UWB4 (space group Cmmm, orthorhombic), neutral uranium-on-tungsten antisite (U_W), supercell size: 24 atoms | PBEsol | density of states within about 0.4 eV of the Fermi energy: 0.820 states/eV per atom | spin polarization around the Fermi energy: 4.63 % | maximum local spin moment: 0.387 μ_B
Pd5Te (space group Cmmm), neutral Pd vacancy (site 1 of 3), 36-atom cell | HSE06 | density of states within about 0.4 eV of the Fermi energy: 0.465 states/eV per atom
V5Ga3 (space group Fmmm, orthorhombic), neutral gallium vacancy (Vac_Ga) (10-fold site), supercell size: 32 atoms | PBEsol | density of states within about 0.4 eV of the Fermi energy: 0.776 states/eV per atom
Sc4ZrCu (space group P4/mmm, tetragonal), neutral oxygen at an interstitial site (O_i), supercell size: 24 atoms | PBEsol | density of states within about 0.4 eV of the Fermi energy: 1.233 states/eV per atom
Bi2O2Te (space group I4/mmm), In substituting for Bi, 1 in 10 | PBEsol | density of states within about 0.4 eV of the Fermi energy: 0.086 states/eV per atom
Sc6Te3S2 (space group C2, monoclinic) | PBEsol | density of states within about 0.4 eV of the Fermi energy: 0.618 states/eV per atom | VRH shear modulus G: 30.26 GPa | E_Hill: 78.99 GPa | maximum phonon frequency at Γ (simulation cell): 353.9 cm-1 | Poisson's ratio νH in the Hill approximation: 0.305 | longitudinal acoustic velocity (polycrystalline average): 4.750 km s⁻¹
Pd2Ni2AgIn5 (space group P3m1, trigonal) | BEEF-vdW | density of states within about 0.4 eV of the Fermi energy: 0.468 states/eV per atom
YCu2Zn3 (space group P6/mmm), Pt substituting for Cu, 1 in 12 | HSE12s | density of states within about 0.4 eV of the Fermi energy: 0.411 states/eV per atom
CdSn3Se4 (space group P4/mmm, tetragonal), germanium incorporated on the tin sublattice (Ge_Sn) (site 2 of 2), 1/12 substitution | r²SCAN (remark: doubtful: the cells may differ in a second way, such as a distortion that only some of them made, so their differences needn't come from the stated change) | density of states within about 0.4 eV of the Fermi energy: 0.045 states/eV per atom
RuIrCuAl (space group P4mm), Pd substituting for Cu, 1 in 8 | vdW-DF-cx | density of states within about 0.4 eV of the Fermi energy: 0.718 states/eV per atom
nickel(II) selenide (NiSe) (space group P-3m1, trigonal) | HSE06 | density of states within about 0.4 eV of the Fermi energy: 0.579 states/eV per atom
SrCa2Zn2 (space group I4/mmm, tetragonal), nickel incorporated on the zinc sublattice (Ni_Zn), doped with 10% nickel | PBEsol | density of states within about 0.4 eV of the Fermi energy: 0.928 states/eV per atom
antiperovskite Ca3GeN | r²SCAN | density of states within about 0.4 eV of the Fermi energy: 0.634 states/eV per atom
Ge9C (space group R3m, rhombohedral) | PBEsol | density of states within about 0.4 eV of the Fermi energy: 0.098 states/eV per atom
Rh4ScSn7 (space group Immm, orthorhombic), dopants on nearby sites | optPBE-vdW | density of states within about 0.4 eV of the Fermi energy: 0.435 states/eV per atom
Fe2AlGe (space group P4/mmm, tetragonal), neutral iron-on-aluminum antisite (Fe_Al), supercell size: 32 atoms | r²SCAN (remark: doubtful: the cells may be in different spin or electronic states, so their differences needn't come from the stated change) | density of states within about 0.4 eV of the Fermi energy: 0.631 states/eV per atom | spin polarization around the Fermi energy: -27.57 % | M_tot per cell: 6.413 μ_B | maximum local spin moment: 2.825 μ_B
211 MAX phase Ti2AlC, fluorine incorporated on the carbon sublattice (F_C), 1/8 substitution | HSE06 | density of states within about 0.4 eV of the Fermi energy: 0.337 states/eV per atom
Pt7Ag5 (space group P2/m, monoclinic), gold incorporated on the silver sublattice (Au_Ag) (next to 5 Ag and 7 Pt), 1/10 substitution | r²SCAN | density of states within about 0.4 eV of the Fermi energy: 0.790 states/eV per atom
TaW6Al (space group P4/mmm), neutral Ta vacancy, 32-atom cell | HSE06 | density of states within about 0.4 eV of the Fermi energy: 0.565 states/eV per atom
CaCo2BP (space group I4mm, tetragonal), iron incorporated on the cobalt sublattice (Fe_Co), 1/10 substitution | PBEsol | density of states within about 0.4 eV of the Fermi energy: 0.443 states/eV per atom
NbMo3S3Se5 (space group Cm, monoclinic), neutral molybdenum vacancy (V_Mo) (next to 2 S and 4 Se), supercell size: 24 atoms | r²SCAN | density of states within about 0.4 eV of the Fermi energy: 0.452 states/eV per atom
Ca2IrSn8 (space group P4/mmm, tetragonal), yttrium incorporated on the calcium sublattice (Y_Ca), 1/8 substitution | r²SCAN | density of states within about 0.4 eV of the Fermi energy: 0.356 states/eV per atom
NiAs-type IrSn, antimony incorporated on the iridium sublattice (Sb_Ir), doped with 5.56% antimony | HSE06 | density of states within about 0.4 eV of the Fermi energy: 0.313 states/eV per atom
AgCu2SnSe4 (space group I-42m), In substituting for Sn, 1 in 4 | PBEsol | density of states within about 0.4 eV of the Fermi energy: 0.514 states/eV per atom
Hf2TaS4Se2 (space group P-3m1, trigonal), arsenic incorporated on the sulfur sublattice (As_S) (site 2 of 2), 1/16 substitution | r2SCAN+rVV10+SOC | density of states within about 0.4 eV of the Fermi energy: 0.253 states/eV per atom
Ag3BiSe4 (space group Pmn2_1, orthorhombic), arsenic incorporated on the selenium sublattice (As_Se) (site 1 of 3), 1/16 substitution | optB86b-vdW | density of states within about 0.4 eV of the Fermi energy: 0.592 states/eV per atom
La8Ge3Se5 (space group R-3m), Cl substituting for Se (site 1 of 3), 1 in 10 | HSE06 | density of states within about 0.4 eV of the Fermi energy: 0.261 states/eV per atom
indium(III) antimonide-IV (space group Cmcm, orthorhombic), copper incorporated on the indium sublattice (Cu_In) (site 2 of 2), 1/12 substitution | AM05 | density of states within about 0.4 eV of the Fermi energy: 0.388 states/eV per atom
NbCo2Al3 (space group P4/mmm, tetragonal), cadmium incorporated on the aluminum sublattice (Cd_Al) (8-fold site), 1/12 substitution | TM | density of states within about 0.4 eV of the Fermi energy: 0.510 states/eV per atom
Mg3Y3Au2Ga (space group P-62m, hexagonal) | rev-vdW-DF2 | density of states within about 0.4 eV of the Fermi energy: 0.625 states/eV per atom
Ag3SbTe4 (space group Pmn2_1, orthorhombic), tin incorporated on the antimony sublattice (Sn_Sb), 1/4 substitution | PBEsol | density of states within about 0.4 eV of the Fermi energy: 0.362 states/eV per atom
Sc6HfZrO12 (space group Pm) | PBEsol | density of states within about 0.4 eV of the Fermi energy: 0.145 states/eV per atom | VRH shear modulus G: 94.18 GPa | E_Hill: 244.4 GPa | maximum phonon frequency at Γ (simulation cell): 630.6 cm-1 | mixing energy relative to Sc3ZrO6 and Sc3HfO6 in the P21/m structure: 0.011 meV per atom | Poisson's ratio νH in the Hill approximation: 0.297